First-principles data

[GGA-PBEsol] monoclinic Ag4Ge2S4TeSe in Cm, biaxial ε∥ = +1%, (001) plane (remark: doubtful: the gap is so narrow that the bands may be inverted): hole eff. mass (directional harmonic avg.) = 0.138 m0
[GLLB-SC] monoclinic Ta2SnO6 in C2/c, biaxial ε∥ = -1.5%, (010) plane: hole eff. mass (directional harmonic avg.) = 1.246 m0
[GGA-PBEsol] NiAs-type baria in P6_3/mmc, -3% biaxial strain in (10-10), no Poisson relaxation (remark: doubtful: two programs disagree under PBEsol): hole eff. mass (directional harmonic avg.) = 0.851 m0
[GGA-PBEsol] monoclinic MgCd3Zn2O6 in Cm (remark: doubtful: the gap is so narrow that the bands may be inverted): hole eff. mass (directional harmonic avg.) = 0.237 m0
[DFT-LDA] triclinic C28H12F4N4O2S2 in P-1 (remark: doubtful: the gap is so narrow that the bands may be inverted): hole eff. mass (directional harmonic avg.) = 1.381 m0
[r²SCAN+D3(BJ)] rhombohedral disodium hexachloropalladate (Na2PdCl6) in R-3 (remark: doubtful): hole eff. mass (directional harmonic avg.) = 1.414 m0
[r²SCAN+D3(BJ)] trigonal Bi4As2S3 in P-3m1: hole eff. mass (directional harmonic avg.) = 0.263 m0
[r2SCAN meta-GGA] Sr3Zn3SeTeS4 in C2: hole eff. mass (directional harmonic avg.) = 0.678 m0
[r²SCAN+D3(BJ)] triclinic C11H15CuCl2N2O2 in P1, at 2 GPa: hole eff. mass (directional harmonic avg.) = 3.269 m0
[optPBE-vdW] monoclinic Ge4Se3Te in Pm, -0.8% uniaxial deformation along [010]: hole eff. mass (directional harmonic avg.) = 0.452 m0, E_strained − E_unstrained = 0.227 meV atom⁻¹, axial stress under uniaxial loading (tensile positive) = -0.320 GPa
[r2SCAN meta-GGA] NaTlBr2Cl2 in Cm (remark: doubtful): hole eff. mass (directional harmonic avg.) = 1.602 m0
[rev-vdW-DF2] monoclinic SnGeSe2 in Pm, +1.5% [010] uniaxial strain, lateral dimensions fixed: hole eff. mass (directional harmonic avg.) = 0.401 m0, E_strained − E_unstrained = 1.216 meV atom⁻¹, axial stress under uniaxial loading (tensile positive) = 1.088 GPa
[PBEsol+D3] hexagonal cuprous hydride (CuH) in P6_3mc, biaxial ε∥ = +1.2%, (0001) plane: hole eff. mass (directional harmonic avg.) = 0.439 m0
[r2SCAN meta-GGA] rhombohedral LaNa3Se3 in R-3: hole eff. mass (directional harmonic avg.) = 0.957 m0, median optical excitation energy = 5.732 eV
[SCAN+rVV10] tetragonal Hg2Zn5Te7 in I-4m2: hole eff. mass (directional harmonic avg.) = 0.151 m0
[DFT-LDA] O3-sodium cobalt oxide: hole eff. mass (directional harmonic avg.) = 4.263 m0
[rev-vdW-DF2] MgSn3Zn2O6 in Cmm2: hole eff. mass (directional harmonic avg.) = 0.934 m0
[MS1] monoclinic BaAgCrTe3 in P2_1/m, FM state: hole eff. mass (directional harmonic avg.) = 0.377 m0, maximum local spin moment = 3.203 μ_B
[LDA+U+SOC] BaInAlO4 in I4mm: hole eff. mass (directional harmonic avg.) = 1.726 m0
[rSCAN] cubic LaAlF6 in Fm-3m (remark: doubtful): hole eff. mass (directional harmonic avg.) = 5.744 m0
[r2SCAN meta-GGA] rhombohedral SrLa2SnO6 in R-3: hole eff. mass (directional harmonic avg.) = 1.215 m0
[r²SCAN+rVV10] monoclinic CaOF in C2/m, biaxial ε∥ = +2.4%, (001) plane (remark: doubtful): hole eff. mass (directional harmonic avg.) = 7.614 m0
[r2SCAN meta-GGA] orthorhombic TiSn3O8 in Immm, biaxial ε∥ = -1%, (001) plane: hole eff. mass (directional harmonic avg.) = 1.530 m0, E_strained − E_unstrained = 4.634 meV atom⁻¹, mean biaxial stress (tension positive) = -5.968 GPa
[MVS] NaLi5S6 in R32: hole eff. mass (directional harmonic avg.) = 0.755 m0
[GGA-PBEsol] cubic MnCoAl4O8 in F-43m (remark: not the ground state; doubtful): hole eff. mass (directional harmonic avg.) = 4.158 m0
[r2SCAN meta-GGA] monoclinic BaAl4Se7 in C2/c (remark: doubtful): hole eff. mass (directional harmonic avg.) = 0.927 m0
[r2SCAN meta-GGA] K3SeO4F in I4/mcm, +1.5% shear strain between [100] and [001] (remark: doubtful): hole eff. mass (directional harmonic avg.) = 3.027 m0
[WC] tetragonal trilithium niobate (Li3NbO4) in I-42m (remark: doubtful): hole eff. mass (directional harmonic avg.) = 2.201 m0
[TPSS] rhombohedral Al6Si5 in R-3c, +1% uniaxial deformation along [0001]: hole eff. mass (directional harmonic avg.) = 0.364 m0, E_strained − E_unstrained = 0.891 meV atom⁻¹, axial stress under uniaxial loading (tensile positive) = 1.506 GPa
[GGA-PBEsol] orthorhombic Cd2ZnSSe2 in Cmc2_1, -1.2% uniaxial deformation along [100]: hole eff. mass (directional harmonic avg.) = 0.227 m0, E_strained − E_unstrained = 0.712 meV atom⁻¹, axial stress under uniaxial loading (tensile positive) = -0.680 GPa
[GGA-PBEsol] KNaSrCaI6 in R3: hole eff. mass (directional harmonic avg.) = 0.797 m0
[PBEsol+U] MnZnSc4Se8 in F-43m (remark: doubtful: the gap is so narrow that the bands may be inverted): hole eff. mass (directional harmonic avg.) = 0.283 m0